DFT results

- VSc2C2 [C2/c]: MACE-MPA-0 (machine-learned potential) (remark: without LO-TO splitting) highest phonon wavenumber at q = 0 (without LO–TO splitting) 652 cm^-1
- D022 VAl3 [I4/mmm], -1.6% uniaxial strain along [100]: HSE06 (remark: without LO-TO splitting) highest phonon wavenumber at q = 0 (without LO–TO splitting) 408 cm^-1